Calculated properties

When PdPt3Si2 (No. 26) is calculated with r²SCAN, the quadrupole asymmetry parameter for palladium is 0.28.

When the Gd_Sr defect in Sr3GaN3 (No. 176) (at the allowed chemical potentials that minimize its formation energy) is calculated with r2SCAN with HSE06 band edges (remark: further charges may be stable), the defect formation energy of the +1 charge state for EF at the valence band edge is -0.86 eV and the defect formation energy of the 0 charge state for EF at the valence band edge is 0.55 eV.

We ran r2SCAN + SOC on LaAuSb (P63/mmc) (remark: The undoped crystal's own electrons and holes change the coefficient by 10 μV/K or more up to 10²⁰ per cm³ at 300 K, up to 10²⁰ at 600 K and up to 10²⁰ at 900 K, and the second set's often at heavier doping and lower temperature too. Those values, of which some even have their sign reversed, hang on the overlap, and on giving electrons and holes the same relaxation time. r2SCAN can close a real gap) and found that its S_undoped(300 K) with DOS scattering is -9 μV/K and its S_undoped(600 K) with DOS scattering is 9 μV/K.

We ran r²SCAN on Li2Ga2GeS6 (No. 43) and found that its Li RMS displacement per axis at 298 K is 0.208 Å, its Ga RMS displacement per axis at 298 K is 0.110 Å, its Ge RMS displacement per axis at 298 K is 0.103 Å and its S RMS displacement per axis at 298 K is 0.121 Å.

When La6Pd2C (No. 14) is calculated with r²SCAN, the zz component of the Pd electric-field-gradient tensor in its principal axis system is 10.3 ×10²¹ V/m², the quadrupole asymmetry parameter for palladium is 0.20, the Pd quadrupolar coupling constant CQ (absolute value) is 165 MHz, the highest pure quadrupole resonance frequency of palladium is 49.0 MHz, the zz component of the C electric-field-gradient tensor in its principal axis system is 0.24 ×10²¹ V/m² and the quadrupole asymmetry parameter for carbon is 0.69.

When NiMnSnTe3 (No. 63) is calculated with r2SCAN + SOC, the mL(Mn) with spins along the c direction is 0.057 μ_B and the μ_orb of Mn (spins ∥ a) is 0.035 μ_B.

We ran r2SCAN+U on CaNi2(O2)(PO4)2 (Fddd) and found that its Ni quadrupolar coupling constant CQ (absolute value) is 48.0 MHz, its highest pure quadrupole resonance frequency of nickel is 24.2 MHz, its zz component of the P electric-field-gradient tensor in its principal axis system is 0.75 ×10²¹ V/m² and its quadrupole asymmetry parameter for phosphorus is 0.48.

When silver(I) iodate (AgIO3) (No. 29) (geometry optimized at the r²SCAN+rVV10 level) is calculated with G0W0 from PBE, the computed band gap Eg is 4.10 eV. In the lab, it shows a band gap of 3.4 eV (approximate value).

When holes in HfP2O7 (Pa-3) is calculated with HSE06 + SOC (remark: The holes are so heavy that they may hop rather than move in bands, which the calculation assumes), the peak relaxation-time-normalized power factor at 300 K is 9.7 ×10¹⁰ W/(m K² s), the peak relaxation-time-normalized power factor at 600 K is 9.2 ×10¹⁰ W/(m K² s) and the peak relaxation-time-normalized power factor at 900 K is 9.7 ×10¹⁰ W/(m K² s).

We ran r²SCAN on paraelectric antimony sulphoiodide (No. 62) and found that its C13 is 5.9 GPa.

We ran r²SCAN on Ba3Mg4In2 (No. 12) and found that its mean Bader charge on magnesium atoms is 0.28 e.

When amorphous Bi2O3/Al2O3-doped GeO2 (14.2 mol% Bi2O3 and 4.1 mol% Al2O3) is calculated with r²SCAN (remark: a learned potential made the glass), the static k value is 10.614.

We ran r2SCAN with HSE06 band edges on the Y_i defect in Y3ScO6 (No. 36) (remark: further charges may be stable) and found that its number of unpaired electrons in the +3 charge state is 0.00, its number of unpaired electrons in the +2 charge state is 1 and its number of unpaired electrons in the +1 charge state is 2.

When the N_O defect in rhombohedral perovskite lanthanum aluminium oxide is calculated with HSE (remark: shallow levels aren't counted), the most positive stable net charge is 4 e and the lowest stable charge state is -1 e.

When VPd3Pt (Cmcm) is calculated with r2SCAN + SOC, the orbital magnetic moment of vanadium with spins along [1 −0.03 0.74] is 0.026 μ_B, the orbital magnetic moment of vanadium with spins along [1 0.34 −0.95] is 0.031 μ_B and the orbital magnetic moment of platinum with spins along [1 0.34 −0.95] is 0.019 μ_B.

When AgCuAl2O4 (P-6m2) is calculated with r2SCAN + SOC (remark: The undoped crystal's own electrons and holes change the coefficient by 10 μV/K or more up to 10¹⁸ per cm³ at 900 K, and the second set's often at heavier doping and lower temperature too. Those values hang on the gap, and on giving electrons and holes the same relaxation time. r2SCAN usually makes a gap too narrow. HSE06 gives these bands a gap of 2.34 eV), the S_undoped(600 K) with DOS scattering is -987 μV/K.

We ran r2SCAN + SOC on hole transport in 6H-perovskite Ba3CaSb2O9 (remark: The holes are so heavy that they may hop rather than move in bands, which the calculation assumes) and found that its peak relaxation-time-normalized power factor at 900 K is 16 ×10¹⁰ W/(m K² s).

When the Ba_Hf–C_O pair in monoclinic hafnium(IV) oxide (No. 14) is calculated with HSE (remark: the host may rearrange around Ba_Hf–C_O(+6); Ba_Hf–C_O(+6) may not be converged; the host may rearrange around Ba_Hf(+1); a lower state of Ba_Hf(+1) may be missing; the host may rearrange around C_O(+6); C_O(+6) may not be converged), the pair binding energy (isolated defects minus complex) for Fermi level at the host's own trapped hole's level is 1.28 eV.

We ran r²SCAN on ZrOsP (No. 62) and found that its zz component of the Os electric-field-gradient tensor in its principal axis system is 7.48 ×10²¹ V/m² and its quadrupole asymmetry parameter for osmium is 0.16.

When Ba8N2S (No. 12) is calculated with r2SCAN+rVV10, the N_5d(EF) of Ba in states/(eV·Ba atom) is 0.17, the N_2p(EF) of N in states/(eV·N atom) is 0.019 and the N_3p(EF) of S in states/(eV·S atom) is 0.014.

We ran r²SCAN on BiGa2S4 (P4/nnc) and found that its Frohlich constant for electrons is 3.64 and its electron polaron binding energy Ep is 108 meV.

We ran r2SCAN+rVV10 with HSE06 band edges on the dicalcium germanide (100)/Ca4Bi2O(001) interface (remark: this method missed its lab check) and found that its valence band offset of Ca2Ge with respect to Ca4Bi2O is -0.60 eV.

When Sr3Pt2Zn9 (No. 71) is calculated with r²SCAN, the zz component of the Pt electric-field-gradient tensor in its principal axis system is 20.9 ×10²¹ V/m² and the quadrupole asymmetry parameter for platinum is 0.36.

When a random solid solution of (V0.25Cr0.75)2WO6 (No. 136) is calculated with r2SCAN+U, the mixing energy per atom (ΔE_mix) is -0.3 meV per atom, the interaction parameter of mixing Ω_mix is -0.006 eV per shared site and the net magnetic spin moment μ_spin is 0.00 Bohr magnetons per atom.